Computed values

Bromine hopping between interstitial positions in TiSi2 (space group #70) (resting state: Br_Si + kicked-out Si, ∥ [001] (fastest direction), cell setting a ≤ b ≤ c) was studied in PBEsol + harmonic transition-state theory on rescaled r2SCAN geometries and vibrations (remark: not checked against measurements; the small cell strains the saddle, raising its energy; most of the impurity would be trapped at vacancies, so a measured diffusivity would be lower), where its common logarithm of the diffusion constant in m² s⁻¹ at 100 °C equals -36.2, its common logarithm of the diffusion constant in m² s⁻¹ at 400 °C equals -23.0, its common logarithm of the diffusion constant in m² s⁻¹ at 800 °C equals -16.9, its effective activation energy of diffusivity, −k_B d(ln D)/d(1/T), at 400 °C equals 2.18 eV and its log₁₀[D₀/(m² s⁻¹)] at 400 °C equals -6.7. Within PBEsol + harmonic transition-state theory on rescaled r2SCAN geometries and vibrations, Cl migration by the interstitial mechanism in TiAl3 (space group I4/mmm) (in the fastest direction, within the (001) plane) (remark: not checked against measurements; most of the impurity would be trapped at vacancies, so a measured diffusivity would be lower) is found to have a common logarithm of the diffusion constant in m² s⁻¹ at 100 °C of -11.7, a common logarithm of the diffusion constant in m² s⁻¹ at 400 °C of -9.4, a common logarithm of the diffusion constant in m² s⁻¹ at 800 °C of -8.3, an effective activation energy of diffusivity, −k_B d(ln D)/d(1/T), at 400 °C of 0.39 eV and a log₁₀[D₀/(m² s⁻¹)] at 400 °C of -6.5. Within PBEsol + harmonic transition-state theory on rescaled r2SCAN geometries and vibrations, nitrogen hopping between interstitial positions in AlTi (space group #123) (highest-D direction, (001) in-plane) (remark: not checked against measurements; run without spin, though r2SCAN would give the crystal moments; reaching this path from the most stable site may cost more) is found to have a common logarithm of the diffusion constant in m² s⁻¹ at 100 °C of -36.2, a common logarithm of the diffusion constant in m² s⁻¹ at 400 °C of -22.8, a common logarithm of the diffusion constant in m² s⁻¹ at 800 °C of -16.6, an effective activation energy of diffusivity, −k_B d(ln D)/d(1/T), at 400 °C of 2.22 eV and a log₁₀[D₀/(m² s⁻¹)] at 400 °C of -6.2. Oxygen hopping between interstitial positions in WC (space group #187) (along [001], the fastest diffusion direction) was studied in r2SCAN + harmonic transition-state theory (remark: not checked against measurements; a lower path may have been missed; most of the impurity would be trapped at vacancies, so a measured diffusivity would be lower), where its common logarithm of the diffusion constant in m² s⁻¹ at 100 °C equals -44.2, its common logarithm of the diffusion constant in m² s⁻¹ at 400 °C equals -26.9, its common logarithm of the diffusion constant in m² s⁻¹ at 800 °C equals -18.9, its effective activation energy of diffusivity, −k_B d(ln D)/d(1/T), at 400 °C equals 2.88 eV and its log₁₀[D₀/(m² s⁻¹)] at 400 °C equals -5.3. Within r2SCAN+rVV10 + harmonic transition-state theory on rescaled r2SCAN geometries and vibrations, oxygen hopping between interstitial positions in Ti (space group #194) (slowest diffusion direction, almost isotropic) (remark: the same calculation in r2SCAN missed its lab check on diffusivities) is found to have a common logarithm of the diffusion constant in m² s⁻¹ at 100 °C of -37.2, a common logarithm of the diffusion constant in m² s⁻¹ at 400 °C of -23.3, a common logarithm of the diffusion constant in m² s⁻¹ at 800 °C of -16.9, an effective activation energy of diffusivity, −k_B d(ln D)/d(1/T), at 400 °C of 2.30 eV and a log₁₀[D₀/(m² s⁻¹)] at 400 °C of -6.1. Chlorine hopping between interstitial positions in Ta2N (space group #162) (Cl on the N site with that atom kicked out in the ground state, along the fastest diffusion direction, in the (001) plane) was studied in r2SCAN + harmonic transition-state theory (remark: not checked against measurements; the lowest interstitial has a host atom off its site, which may take a high barrier to reach; the small cell strains the saddle, raising its energy; most of the impurity would be trapped at vacancies, so a measured diffusivity would be lower; reaching this path from the most stable site may cost more), where its common logarithm of the diffusion constant in m² s⁻¹ at 100 °C equals -14.4, its common logarithm of the diffusion constant in m² s⁻¹ at 400 °C equals -11.1, its common logarithm of the diffusion constant in m² s⁻¹ at 800 °C equals -9.5, its effective activation energy of diffusivity, −k_B d(ln D)/d(1/T), at 400 °C equals 0.55 eV and its log₁₀[D₀/(m² s⁻¹)] at 400 °C equals -7.0. Within r2SCAN+rVV10 + harmonic transition-state theory on rescaled r2SCAN geometries and vibrations, H migration by the interstitial mechanism in TaC (space group Fm-3m) (no tunneling) (remark: not checked against measurements; most of the impurity would be trapped at vacancies, so a measured diffusivity would be lower) is found to have a common logarithm of the diffusion constant in m² s⁻¹ at 100 °C of -11.1, a common logarithm of the diffusion constant in m² s⁻¹ at 400 °C of -9.0, a common logarithm of the diffusion constant in m² s⁻¹ at 800 °C of -8.0, an effective activation energy of diffusivity, −k_B d(ln D)/d(1/T), at 400 °C of 0.35 eV and a log₁₀[D₀/(m² s⁻¹)] at 400 °C of -6.4. Within r2SCAN + harmonic transition-state theory, I migration by the interstitial mechanism in TiN (space group Fm-3m) (at rest I takes a site of N and pushes that atom out) (remark: not checked against measurements; the small cell strains the interstitial, raising its energy; the small cell strains the saddle, raising its energy; a lower path may have been missed; most of the impurity would be trapped at vacancies, so a measured diffusivity would be lower) is found to have a common logarithm of the diffusion constant in m² s⁻¹ at 100 °C of -58.5, a common logarithm of the diffusion constant in m² s⁻¹ at 400 °C of -35.5, a common logarithm of the diffusion constant in m² s⁻¹ at 800 °C of -24.8, an effective activation energy of diffusivity, −k_B d(ln D)/d(1/T), at 400 °C of 3.83 eV and a log₁₀[D₀/(m² s⁻¹)] at 400 °C of -6.8. Within r2SCAN + harmonic transition-state theory, oxygen hopping between interstitial positions in RhSi (space group #62) (slowest direction, parallel to [100]) (remark: not checked against measurements; rough, as the barrier is comparable to kT) is found to have a common logarithm of the diffusion constant in m² s⁻¹ at 100 °C of -25.8, a common logarithm of the diffusion constant in m² s⁻¹ at 400 °C of -17.0, a common logarithm of the diffusion constant in m² s⁻¹ at 800 °C of -12.9, an effective activation energy of diffusivity, −k_B d(ln D)/d(1/T), at 400 °C of 1.46 eV and a log₁₀[D₀/(m² s⁻¹)] at 400 °C of -6.1. Oxygen hopping between interstitial positions in Ni2Si (space group #62) (slowest direction, parallel to [001]) was studied in r2SCAN+rVV10 + harmonic transition-state theory on rescaled r2SCAN geometries and vibrations (remark: not checked against measurements), where its common logarithm of the diffusion constant in m² s⁻¹ at 100 °C equals -25.2, its common logarithm of the diffusion constant in m² s⁻¹ at 400 °C equals -17.0, its common logarithm of the diffusion constant in m² s⁻¹ at 800 °C equals -13.2, its effective activation energy of diffusivity, −k_B d(ln D)/d(1/T), at 400 °C equals 1.37 eV and its log₁₀[D₀/(m² s⁻¹)] at 400 °C equals -6.7. Within RPBE + harmonic transition-state theory on rescaled r2SCAN geometries and vibrations, carbon hopping between interstitial positions in Ti2N (space group #136) (at rest C takes a site of N and pushes that atom out, in the slowest direction, within the (001) plane) (remark: not checked against measurements; the lowest interstitial has a host atom off its site, which may take a high barrier to reach; in the undisturbed crystal it would dissolve less, bind to vacancies much more strongly and perhaps move faster; reaching this path from the most stable site may cost more) is found to have a common logarithm of the diffusion constant in m² s⁻¹ at 100 °C of -43.9, a common logarithm of the diffusion constant in m² s⁻¹ at 400 °C of -27.6, a common logarithm of the diffusion constant in m² s⁻¹ at 800 °C of -20.1, an effective activation energy of diffusivity, −k_B d(ln D)/d(1/T), at 400 °C of 2.69 eV and a log₁₀[D₀/(m² s⁻¹)] at 400 °C of -7.4. Fluorine hopping between interstitial positions in AlOs (space group #221) was studied in RPBE + harmonic transition-state theory on rescaled r2SCAN geometries and vibrations (remark: not checked against measurements; most of the impurity would be trapped at vacancies, so a measured diffusivity would be lower), where its common logarithm of the diffusion constant in m² s⁻¹ at 100 °C equals -12.6, its common logarithm of the diffusion constant in m² s⁻¹ at 400 °C equals -10.2, its common logarithm of the diffusion constant in m² s⁻¹ at 800 °C equals -9.0, its effective activation energy of diffusivity, −k_B d(ln D)/d(1/T), at 400 °C equals 0.41 eV and its log₁₀[D₀/(m² s⁻¹)] at 400 °C equals -7.1.